short-circuited RuAl(110)/Hf₀.₅Zr₀.₅O₂(001)/RuAl(110) capacitor with a ferroelectric Pca2_1 film, 8 cation planes thick, ordered alloy, CsCl-type RuAl strained to fit the film, abrupt single-domain model, polarization counted from cubic fluorite, with 1 O added for each outermost cation at its top interface, polarized toward the top interface / RPBE on r2SCAN+rVV10 geometries (remark: not checked against measurements; includes any change in the interface's reconstruction) / formation energy of the O-rich interface from the stoichiometric one, referenced to O₂ at 0 K without correction: -3.06 eV per O added
ferroelectric Pca2_1 ZrO₂(001) film sandwiched between Mo(110) electrodes under short-circuit conditions, 8 cation planes thick, bcc Mo strained to fit the film, abrupt single-domain model, polarization counted from cubic fluorite, with 1 O added for each outermost cation at its top interface, polarized away from the top interface / PBEsol on r2SCAN+rVV10 geometries (remark: not checked against measurements; an energy is sensitive to the k-mesh; includes any change in the interface's reconstruction) / formation energy of the O-rich interface from the stoichiometric one, referenced to O₂ at 0 K without correction: -3.75 eV per O added
ferroelectric Pca2_1 HfO₂(001) film sandwiched between Mo(110) electrodes under short-circuit conditions, 8 cation planes thick, bcc Mo strained to fit the film, abrupt single-domain model, polarization counted from cubic fluorite, with 1 O added for each outermost cation at its top interface, polarized away from the top interface / PBEsol with a finer k-mesh on r2SCAN+rVV10 geometries (remark: not checked against measurements; an energy is sensitive to the k-mesh; includes any change in the interface's reconstruction) / formation energy of the O-rich interface from the stoichiometric one, referenced to O₂ at 0 K without correction: -3.79 eV per O added